Computed values

formula & space group & system & theory & remark & result \\
\hline
MoNbSe$_{3}$Te & P3m1 & - & rVV10 & - & near-Fermi-level density of states (DOS, window half-width ≈ 0.2 eV) 0.562 states/eV per atom \\
NbTi$_{3}$CN$_{3}$ & Pmm2 & constrained to the Ti$_{3}$VCN$_{3}$ lattice & AM05 & - & near-Fermi-level density of states (DOS, window half-width ≈ 0.2 eV) 0.361 states/eV per atom \\
Au2HgGeTe4 & I-42m & - & hybrid DFT (HSE06) & - & near-Fermi-level density of states (DOS, window half-width ≈ 0.2 eV) 0.031 states/eV per atom \\
Mn$_{2}$LaGeSi & I4mm & - & DFT-PBEsol & - & near-Fermi-level density of states (DOS, window half-width ≈ 0.2 eV) 0.632 states/eV per atom; spin polarisation of the electronic states near the Fermi level -9.92 %; highest spin moment of any atom 1.806 μ_B \\
Pd$_{2}$MgAs & Fm$\bar{3}$m & constrained to the MgPd$_{2}$Sb lattice & MS2 & - & near-Fermi-level density of states (DOS, window half-width ≈ 0.2 eV) 0.389 states/eV per atom; mean magnitude of the group velocity on the Fermi surface 5.592 10⁵ m/s \\
AlOs$_{3}$ & Fm$\bar{3}$m & - & DFT-PBEsol & - & near-Fermi-level density of states (DOS, window half-width ≈ 0.2 eV) 1.050 states/eV per atom; mean magnitude of the group velocity on the Fermi surface 2.587 10⁵ m/s \\
Hf$_{2}$GeAs$_{3}$ & P$\bar{4}$m2 & - & N12-SX & - & near-Fermi-level density of states (DOS, window half-width ≈ 0.2 eV) 0.224 states/eV per atom \\
Mo$_{2}$Nb$_{2}$CN$_{3}$ & P3m1 & - & r2SCAN+SOC & - & near-Fermi-level density of states (DOS, window half-width ≈ 0.2 eV) 0.264 states/eV per atom \\
InMn & Pm$\bar{3}$m & - & hybrid DFT (HSE06) & not the ground state & near-Fermi-level density of states (DOS, window half-width ≈ 0.2 eV) 0.408 states/eV per atom; spin polarisation of the electronic states near the Fermi level -14.69 %; highest spin moment of any atom 4.499 μ_B \\
D019 Ir$_{3}$Mo & - & - & HISS & - & near-Fermi-level density of states (DOS, window half-width ≈ 0.2 eV) 0.386 states/eV per atom \\
Au$_{5}$Cu & Cmmm & - & r2SCAN+rVV10 & - & near-Fermi-level density of states (DOS, window half-width ≈ 0.2 eV) 0.252 states/eV per atom \\
Al$_{3}$CuNiPt & P4mm & - & DFT-PBEsol & - & near-Fermi-level density of states (DOS, window half-width ≈ 0.2 eV) 0.302 states/eV per atom; G$_{Hill}$ 55.19 GPa; E$_{Hill}$ 149.0 GPa; elastic stiffness constant C$_{11}$ 189.8 GPa; elastic stiffness constant C$_{12}$ 150.1 GPa; elastic stiffness constant C$_{13}$ 152.2 GPa \\
SnInPd & F$\bar{4}$3m & - & DFT (LDA) & - & near-Fermi-level density of states (DOS, window half-width ≈ 0.2 eV) 0.349 states/eV per atom; mean magnitude of the group velocity on the Fermi surface 10.67 10⁵ m/s \\
HfPd2Zn & P63/mmc & - & GAM & - & near-Fermi-level density of states (DOS, window half-width ≈ 0.2 eV) 0.596 states/eV per atom \\
YLa$_{2}$Al & I$\bar{4}$m2 & - & hybrid DFT (HSE06) & doubtful: the average over energy may be far from the value at the Fermi level itself, and can even change the other way & near-Fermi-level density of states (DOS, window half-width ≈ 0.2 eV) 1.097 states/eV per atom \\
Zn$_{4}$HfCd & P6/mmm & - & DFT-PBEsol & - & near-Fermi-level density of states (DOS, window half-width ≈ 0.2 eV) 0.297 states/eV per atom; G$_{Hill}$ 41.26 GPa; E$_{Hill}$ 108.0 GPa; elastic stiffness constant C$_{11}$ 194.0 GPa; elastic stiffness constant C$_{12}$ 57.00 GPa; elastic stiffness constant C$_{13}$ 48.52 GPa \\
YLaCu & Cmcm & - & DFT (r2SCAN) & - & near-Fermi-level density of states (DOS, window half-width ≈ 0.2 eV) 1.324 states/eV per atom \\
SnHfS$_{3}$Te & P3m1 & - & rVV10 & - & near-Fermi-level density of states (DOS, window half-width ≈ 0.2 eV) 0.363 states/eV per atom; G$_{Hill}$ 13.51 GPa; E$_{Hill}$ 35.64 GPa; elastic stiffness constant C$_{11}$ 90.64 GPa; elastic stiffness constant C$_{12}$ 29.53 GPa; elastic stiffness constant C$_{13}$ 14.43 GPa \\
FeVB$_{2}$ & Amm2 & pressurized to 10 GPa & DFT (r2SCAN) & - & near-Fermi-level density of states (DOS, window half-width ≈ 0.2 eV) 0.428 states/eV per atom; mean magnitude of the group velocity on the Fermi surface 3.391 10⁵ m/s; spin polarisation of the electronic states near the Fermi level -4.21 %; highest spin moment of any atom 1.965 μ_B \\
PbSn$_{3}$Co$_{2}$ & Fmm2 & pressurized to 8 GPa & DFT (r2SCAN) & - & near-Fermi-level density of states (DOS, window half-width ≈ 0.2 eV) 0.439 states/eV per atom \\
MgRuIrGa & F-43m & on the lattice of MgRuIrSn & hybrid DFT (HSE06) & - & near-Fermi-level density of states (DOS, window half-width ≈ 0.2 eV) 0.594 states/eV per atom; mean magnitude of the group velocity on the Fermi surface 6.951 10⁵ m/s \\
Cu$_{2}$ScLa & Fm$\bar{3}$m & - & PBEsol+SOC & - & near-Fermi-level density of states (DOS, window half-width ≈ 0.2 eV) 0.932 states/eV per atom \\
AgRh$_{3}$ & Cmmm & constrained to the Pd$_{3}$Ag lattice & DFT (r2SCAN) & - & near-Fermi-level density of states (DOS, window half-width ≈ 0.2 eV) 1.764 states/eV per atom; mean magnitude of the group velocity on the Fermi surface 3.003 10⁵ m/s; direction-averaged ω$_{p}$ 6.269 eV; ρ$_{0λ}$ averaged over transport directions 5.322 10⁻¹⁶ Ω m² \\
InHf$_{2}$C MAX phase & P6$_{3}$/mmc & - & TM & - & near-Fermi-level density of states (DOS, window half-width ≈ 0.2 eV) 0.248 states/eV per atom \\